DFT results

LDA on r2SCAN+rVV10 geometries run on unsupported 8-cation-layer HfO2 (101) slab cleaved from the monoclinic P21/c phase, with 2 H2O taken up on each face per 41 Å² cell (remark: not checked against measurements; sensitive to the arrangement of H) finished: magnitude of the difference between its faces' vacuum levels = 0.01 eV